Relaxed structures from a DFT study of these cases:
- MoCl5 adsorbed on a full inhibitor layer of 1-hexene (bound by BuCHCH2 → BuCHCH2*; 3.3 per nm²) on bare Mo(110)
- MoCl5 adsorbed on a full inhibitor layer of 1-hexene (bound by BuCHCH2 → BuCHCH2*; 3.3 per nm²), less one molecule per cell, on bare Mo(110)

They can include metastable forms and reference structures, such as a clean host or a free molecule. Learned potentials proposed many of the starting structures, and made any amorphous part.

A slab (C24H48Mo88), relaxed in r2SCAN+rVV10 with the first 44 atoms held:
160
Lattice="12.9631 0 0 -6.1003 11.8623 0 0 0 27.5" pbc="T T F"
Mo 6.482 0 6
Mo 9.15 0.539 6
Mo 11.819 1.078 6
Mo 1.525 1.618 6
Mo 4.194 2.157 6
Mo 6.863 2.696 6
Mo 9.532 3.235 6
Mo -0.762 3.774 6
Mo 1.906 4.314 6
Mo 4.575 4.853 6
Mo 7.244 5.392 6
Mo -3.05 5.931 6
Mo -0.381 6.47 6
Mo 2.288 7.01 6
Mo 4.957 7.549 6
Mo 7.625 8.088 6
Mo -2.669 8.627 6
Mo 0 9.166 6
Mo 2.669 9.706 6
Mo 5.338 10.245 6
Mo -4.957 10.784 6
Mo -2.288 11.323 6
Mo 0 0 8.223
Mo 2.669 0.539 8.223
Mo 5.338 1.078 8.223
Mo 8.007 1.618 8.223
Mo 10.676 2.157 8.223
Mo 0.381 2.696 8.223
Mo 3.05 3.235 8.223
Mo 5.719 3.774 8.223
Mo 8.388 4.314 8.223
Mo -1.906 4.853 8.223
Mo 0.763 5.392 8.223
Mo 3.431 5.931 8.223
Mo 6.1 6.47 8.223
Mo 8.769 7.01 8.223
Mo -1.525 7.549 8.223
Mo 1.144 8.088 8.223
Mo 3.813 8.627 8.223
Mo 6.482 9.166 8.223
Mo -3.813 9.706 8.223
Mo -1.144 10.245 8.223
Mo 1.525 10.784 8.223
Mo 4.194 11.323 8.223
Mo 6.472 0.014 10.426
Mo 9.525 3.24 10.42
Mo -0.371 6.474 10.428
Mo 4.96 7.551 10.439
Mo -4.936 10.78 10.435
Mo 9.128 0.529 10.488
Mo 11.819 1.088 10.452
Mo 1.526 1.618 10.474
Mo 4.206 2.174 10.478
Mo 6.87 2.686 10.457
Mo -0.781 3.764 10.482
Mo 1.894 4.303 10.453
Mo 4.558 4.856 10.46
Mo 7.239 5.394 10.492
Mo -3.043 5.919 10.457
Mo 2.295 7.014 10.468
Mo 7.606 8.094 10.472
Mo -2.679 8.616 10.47
Mo 0.017 9.176 10.461
Mo 2.679 9.696 10.45
Mo 5.338 10.246 10.475
Mo -2.287 11.324 10.453
Mo 0.041 -0.001 12.568
Mo 2.659 0.554 12.623
Mo 5.336 1.046 12.575
Mo 7.993 1.598 12.576
Mo 3.029 3.202 12.603
Mo 8.397 4.316 12.583
Mo -1.92 4.861 12.564
Mo 0.758 5.382 12.578
Mo 3.391 5.898 12.581
Mo 6.097 6.442 12.613
Mo -1.512 7.585 12.608
Mo 1.102 8.055 12.599
Mo 3.808 8.693 12.612
Mo 6.438 9.136 12.599
Mo -3.778 9.707 12.613
Mo -1.138 10.261 12.579
Mo 4.232 11.394 12.616
Mo 10.749 2.129 12.671
Mo 0.394 2.777 12.709
Mo 5.739 3.793 12.749
Mo 8.792 7.06 12.75
Mo 1.564 10.775 12.735
C 2.177 9.195 14.317
C 11.573 0.629 14.361
H 12.574 0.091 14.53
C -2.835 7.325 14.543
C 11.791 2.105 14.589
C 7.066 4.03 14.553
H 8.096 4.484 14.641
C 5.974 5.011 14.625
C -3.911 8.316 14.639
H 3.228 8.876 14.61
H 6.375 6.069 14.651
H -1.796 7.761 14.656
H 1.488 8.368 14.652
H -3.487 9.367 14.656
H -0.067 2.295 14.755
H 3.151 5.602 14.785
C 1.782 10.492 14.912
H 6.277 8.966 14.953
H 10.912 0.146 15.095
H 7.012 3.175 15.226
H -1.557 4.77 15.232
H -2.916 6.463 15.201
H 2.632 11.059 15.293
H -0.247 9.986 15.412
H 5.86 0.59 15.452
H 9.955 2.669 15.549
H 4.134 6.834 15.616
H 4.566 3.806 15.704
C 4.944 4.836 15.727
C 3.776 5.8 15.692
C 11.031 2.709 15.765
H 7.733 7.115 15.827
C 8.094 8.151 15.806
H 7.271 10.139 15.828
C 6.916 9.103 15.855
C 0.607 10.511 15.866
H 1.067 6.528 16.014
H 8.073 1.222 16.123
C -1.549 4.131 16.133
C 6.281 0.042 16.311
H 4.248 9.795 16.276
H -0.509 4.154 16.485
H 11.186 2.072 16.651
H 9.499 4.89 16.745
H 5.454 4.952 16.697
H 8.673 8.276 16.734
H 0.873 9.936 16.77
C 7.415 0.86 16.924
H 2.445 4.624 16.892
C 2.845 5.645 16.888
C 1.707 6.652 16.894
H 2.093 7.676 16.883
H -0.633 11.805 17.039
H -1.703 6.743 17.1
H 5.659 7.843 17.056
C 6.036 8.873 17.079
H 6.206 2.643 17.183
C 10.485 4.711 17.196
C 4.872 9.848 17.172
H 5.229 10.877 17.263
H 8.037 0.21 17.553
C 6.909 2.033 17.753
H 3.438 5.748 17.805
C -1.955 5.984 17.846
H 1.08 6.543 17.78
H 10.321 3.953 17.971
H 6.657 8.948 17.979
H 4.235 9.638 18.034
H 7.725 2.682 18.081
H -1.05 5.777 18.42
H -2.691 6.416 18.527
H 6.382 1.677 18.641

A slab (C24H48Mo88), relaxed in r2SCAN+rVV10 with the first 44 atoms held:
160
Lattice="12.9631 0 0 -6.1003 11.8623 0 0 0 27.5" pbc="T T F"
Mo 6.482 0 6
Mo 9.15 0.539 6
Mo 11.819 1.078 6
Mo 1.525 1.618 6
Mo 4.194 2.157 6
Mo 6.863 2.696 6
Mo 9.532 3.235 6
Mo -0.762 3.774 6
Mo 1.906 4.314 6
Mo 4.575 4.853 6
Mo 7.244 5.392 6
Mo -3.05 5.931 6
Mo -0.381 6.47 6
Mo 2.288 7.01 6
Mo 4.957 7.549 6
Mo 7.625 8.088 6
Mo -2.669 8.627 6
Mo 0 9.166 6
Mo 2.669 9.706 6
Mo 5.338 10.245 6
Mo -4.957 10.784 6
Mo -2.288 11.323 6
Mo 0 0 8.223
Mo 2.669 0.539 8.223
Mo 5.338 1.078 8.223
Mo 8.007 1.618 8.223
Mo 10.676 2.157 8.223
Mo 0.381 2.696 8.223
Mo 3.05 3.235 8.223
Mo 5.719 3.774 8.223
Mo 8.388 4.314 8.223
Mo -1.906 4.853 8.223
Mo 0.763 5.392 8.223
Mo 3.431 5.931 8.223
Mo 6.1 6.47 8.223
Mo 8.769 7.01 8.223
Mo -1.525 7.549 8.223
Mo 1.144 8.088 8.223
Mo 3.813 8.627 8.223
Mo 6.482 9.166 8.223
Mo -3.813 9.706 8.223
Mo -1.144 10.245 8.223
Mo 1.525 10.784 8.223
Mo 4.194 11.323 8.223
Mo 6.474 0.015 10.429
Mo 9.524 3.241 10.42
Mo -0.37 6.472 10.428
Mo 4.957 7.552 10.445
Mo -4.936 10.778 10.434
Mo 9.129 0.53 10.484
Mo 11.82 1.087 10.451
Mo 1.527 1.616 10.476
Mo 4.208 2.176 10.48
Mo 6.87 2.689 10.455
Mo -0.78 3.763 10.483
Mo 1.896 4.302 10.454
Mo 4.558 4.858 10.459
Mo 7.238 5.395 10.493
Mo 9.919 5.917 10.457
Mo 2.295 7.014 10.469
Mo 7.605 8.093 10.471
Mo -2.68 8.615 10.468
Mo 0.018 9.177 10.463
Mo 2.682 9.695 10.451
Mo 5.338 10.246 10.476
Mo -2.288 11.324 10.453
Mo 2.654 0.554 12.62
Mo 5.34 1.044 12.573
Mo 7.997 1.601 12.573
Mo 3.031 3.204 12.601
Mo 8.397 4.314 12.587
Mo -1.92 4.859 12.566
Mo 0.757 5.379 12.579
Mo 3.393 5.903 12.583
Mo 6.098 6.443 12.619
Mo -1.514 7.578 12.604
Mo 1.1 8.054 12.594
Mo 3.802 8.7 12.623
Mo 6.436 9.137 12.599
Mo -3.78 9.705 12.611
Mo -1.142 10.251 12.575
Mo 4.23 11.391 12.614
Mo -6.059 11.86 12.568
Mo 10.75 2.128 12.669
Mo 0.397 2.778 12.71
Mo 5.739 3.795 12.75
Mo 1.564 10.781 12.728
Mo 8.791 7.061 12.751
C 2.109 9.221 14.338
C 11.571 0.628 14.354
H 12.57 0.085 14.528
C -2.836 7.322 14.544
C 11.79 2.102 14.588
C 7.058 4.018 14.561
H 8.093 4.461 14.65
C 5.975 5.01 14.629
C -3.908 8.319 14.638
H 1.443 8.357 14.635
H -3.479 9.368 14.649
H -0.067 2.292 14.748
H 6.386 6.064 14.653
H -1.794 7.749 14.655
H 3.157 8.95 14.662
H 3.148 5.572 14.778
H 6.3 9.009 14.94
C 1.606 10.492 14.913
H 10.901 0.144 15.079
H 5.726 0.524 15.089
H 6.992 3.164 15.239
H -1.581 4.759 15.219
H -2.922 6.462 15.204
H -0.426 9.847 15.159
H 2.376 11.108 15.381
H 9.959 2.633 15.572
H 4.106 6.827 15.604
H 4.583 3.808 15.722
C 4.947 4.842 15.732
C 3.765 5.789 15.686
C 0.318 10.45 15.711
C 11.037 2.699 15.773
H 7.724 7.132 15.828
C 8.096 8.165 15.806
H 7.298 10.162 15.837
H 3.628 1.707 15.941
C 6.93 9.129 15.851
H 1.047 6.474 15.977
H -2.307 11.102 16.004
C -0.29 11.808 16.028
C -1.564 4.13 16.127
H 4.281 9.876 16.232
H -0.524 4.17 16.477
H 6.486 0.523 16.672
H 11.221 2.071 16.659
H 9.481 4.892 16.721
H 5.456 4.973 16.701
H 8.677 8.285 16.734
H 0.482 9.91 16.659
C -1.669 11.702 16.667
C 3.777 1.193 16.897
H 2.446 4.597 16.885
C 2.829 5.625 16.877
C 1.672 6.612 16.866
H 2.039 7.642 16.858
H 5.632 7.879 17.015
H -1.713 6.736 17.103
C 6.028 8.901 17.058
C 4.882 9.898 17.145
C 10.461 4.709 17.182
H 5.258 10.917 17.264
H 2.799 1.094 17.373
H 4.397 1.833 17.532
H -1.593 11.149 17.611
H 1.035 6.493 17.744
H 3.411 5.745 17.798
C -1.983 5.978 17.842
H 10.285 3.949 17.953
H 6.635 8.953 17.969
H 4.219 9.683 17.985
H -1.089 5.764 18.433
H -2.728 6.413 18.512
